Calculated properties

Crystal & Space group & Functional & Result \\
\hline
Ba2MgGa2P4 & C2/m & r2SCAN & number of electrons in occupied 5p states per Ba atom 6.0; Ba 5p-band center vs. VBM (occupied states) -13.68 eV; number of electrons in occupied 4s states per Ga atom 1.0; Ga 4s-band center vs. VBM (occupied states) -7.58 eV; number of electrons in occupied 4p states per Ga atom 2.0; number of electrons in occupied 3p states per P atom 4.4 \\
Ca2Au & Pnma & r2SCAN & elastic stiffness C11 54.0 GPa; elastic stiffness C12 31.2 GPa; elastic stiffness C13 26.6 GPa; elastic stiffness C22 48.4 GPa; elastic stiffness C23 35.2 GPa; elastic stiffness C33 65.7 GPa \\
Cl1 H2 Pu1 & R-3m & r²SCAN+rVV10 & ratio of bulk to shear moduli (K/G) 1.53; compressional wave velocity 3.07 km/s; v_t 1.81 km/s; average elastic wave velocity v_m 2.01 km/s; θ_D 240 K; minimum lattice thermal conductivity κ_min 0.60 W/(m K) \\
Ag3 F12 Li4 Sr1 & Im-3 & HSE06 & max abs(m) in Ag atomic spheres 0.62 μB \\
HfZrNb4 & F-43m & r2SCAN & N(E_F) 1.82 per eV per atom \\
C15H11I2MnN3 & C2/c & r²SCAN+rVV10 & electron effective mass m_n* (density of states) 7.6 m₀; effective density of states at the conduction band edge at 300 K 5.3e+20 per cm³; ΔE to next CB (same spin) 0.14 eV; DOS effective mass m*_DOS (holes) 21 m₀; effective density of states in the valence band at 300 K 2.4e+21 per cm³; VB1–VB2 splitting in the spin channel of the VBM 0.63 eV \\
Pd12Pt6Sn & R-3 & r2SCAN & calculated electronic band gap E_g with SOC included 0.00 eV \\
Au3 Ga2 Pd2 & C2/m & r2SCAN & σ_abs/V for a small spherical nanoparticle in water at λ = 400–700 nm 23 μm²/μm³; σ_abs/V for a small spherical nanoparticle in water at λ = 700–1350 nm 3.5 μm²/μm³ \\
Br3 Rb1 V1 & P63cm & r²SCAN+U+rVV10 & principal EFG component V_zz at the Rb site 1.55 ×10²¹ V/m²; rubidium electric field gradient (EFG) asymmetry parameter 0.12; unsigned quadrupole coupling constant (QCC) of Rb 5.02 MHz; frequency of the uppermost Rb NQR line 2.51 MHz \\
F6 Pb1 Pu1 & R-3m & r²SCAN shifted to the HSE06 gap & ordinary refractive index at 589 nm 1.49; RI at 589 nm (along c) 1.51 \\
H9 Li15 N8 & Pc & HSE06 & calculated minimum direct band gap 3.91 eV; calculated electronic band gap E_g with SOC included 3.91 eV \\
As4 Br1 K1 O6 & P6/mmm & r²SCAN+rVV10 & number of electrons in occupied 2p states per O atom 4.8; O 2p-band center vs. VBM (occupied states) -3.90 eV; number of electrons in occupied 4p states per Br atom 5.6; Br 4p-band center vs. VBM (occupied states) -1.27 eV \\
B2 Cu1 Nb2 Ru5 & P4/mbm & r2SCAN & N(E_F) 0.66 per eV per atom \\
I3 Nb1 & C2/m & r²SCAN+rVV10 & ratio of bulk to shear moduli (K/G) 1.38; compressional wave velocity 2.24 km/s; v_t 1.36 km/s; average elastic wave velocity v_m 1.50 km/s; θ_D 135 K; minimum lattice thermal conductivity κ_min 0.25 W/(m K) \\
Ce1 Co9 Ga4 & I4/mcm & r²SCAN with spin–orbit coupling & anisotropy constant K 1.85 MJ/m³; magnetocrystalline anisotropy (MCA) 0.22 meV per magnetic atom; anisotropy field 5.7 T; magnetic hardness parameter 1.88; theoretical maximum energy product 131 kJ/m³; magnetization due to electron spin 0.81 T \\
Hf2Co5ZnB2 & P4/mbm & r2SCAN & number of electrons in occupied 2p states per B atom 2.7; boron 2p band centre (filled states only, Fermi level at zero) -4.50 eV \\
Ag1 Ga5 In4 & C2 & r2SCAN & principal EFG component V_zz at the Ag site -1.69 ×10²¹ V/m²; silver electric field gradient (EFG) asymmetry parameter 0.97 \\
H8 Li2 Mg3 & Cmce & r2SCAN & number of electrons in occupied 1s states per H atom 1.7; H 1s-band center vs. VBM (occupied states) -1.66 eV \\
CaMgNiGe2 & I-4m2 & r2SCAN & resistivity–mean free path product along the worst axis 19.8 ×10⁻¹⁶ Ω m² \\
Ba1 Rb2 S7 U2 & I4/mmm & r²SCAN+rVV10 & formation enthalpy -1.78 eV per atom \\
Ce1 Cs1 Hg1 S3 & Cmcm & r²SCAN+rVV10 & formation enthalpy -1.52 eV per atom \\
Al1 Au3 Sn4 Sr2 & P-4m2 & r2SCAN & real part of the dielectric function at 633 nm 1.9; Im(ε) at 633 nm 21 \\
Au1 Ba1 Mg4 Zn2 & R-3m & r2SCAN & interband contribution to ε_2 at 3 eV 6.6; interband contribution to ε_2 at 5 eV 2.2 \\
Ba4 Sb4 Ti1 & P42/nmc & r²SCAN+rVV10 & principal EFG component V_zz at the Ba site 2.96 ×10²¹ V/m²; barium electric field gradient (EFG) asymmetry parameter 0.13; unsigned quadrupole coupling constant (QCC) of Ba 16.9 MHz; frequency of the uppermost Ba NQR line 8.47 MHz; principal EFG component V_zz at the Ti site 1.19 ×10²¹ V/m²; titanium electric field gradient (EFG) asymmetry parameter 0.00 \\
Al1 Hf1 Pd1 & Pnma & r2SCAN & Hf 5d projected DOS at the Fermi level (states/eV per Hf atom) 0.97; Pd 4d projected DOS at the Fermi level (states/eV per Pd atom) 0.17; Al 3p projected DOS at the Fermi level (states/eV per Al atom) 0.34 \\
Al8 La1 Mn4 & I4/mmm & r2SCAN & magnetic moment 0.00 μB/atom \\
Ba5 O1 S4 & I4 & r²SCAN+rVV10 & mean Bader atomic volume of barium 27.6 Å³; mean Bader atomic volume of oxygen 21.9 Å³; mean Bader atomic volume of sulfur 36.2 Å³ \\
Li1 O8 Rb3 Tc2 & P-3m1 & r2SCAN & first-neighbor distance r(Tc–O) 1.74 Å; first-neighbor distance r(Li–O) 2.30 Å; first-neighbor distance r(Rb–O) 2.73 Å \\
Rb5 S6 V2 & C2/c & r²SCAN+rVV10 & formation enthalpy -1.36 eV per atom \\
Ca1 Ge2 O7 V1 & C2 & r²SCAN+U & electron effective mass m_n* (density of states) 5.5 m₀; effective density of states at the conduction band edge at 300 K 3.3e+20 per cm³; ΔE to next CB (same spin) 0.03 eV; energy separation to the opposite-spin conduction band minimum 0.81 eV; effective mass of a hole (m*_h) 19 m₀; DOS effective mass m*_DOS (holes) 15 m₀ \\
Ru3 Ta4 V1 & P4/mmm & r2SCAN & interband contribution to ε_2 at 0.5 eV 56; interband contribution to ε_2 at 0.75 eV 48; interband contribution to ε_2 at 1 eV 42; interband contribution to ε_2 at 1.25 eV 39; interband contribution to ε_2 at 1.5 eV 36; interband contribution to ε_2 at 2 eV 35 \\
Au1 Ni2 Pd1 Sc4 & R-3m & r2SCAN & average partial charge on scandium by Bader partitioning 1.57 e; average partial charge on nickel by Bader partitioning -1.28 e; average partial charge on palladium by Bader partitioning -1.77 e; average partial charge on gold by Bader partitioning -1.92 e \\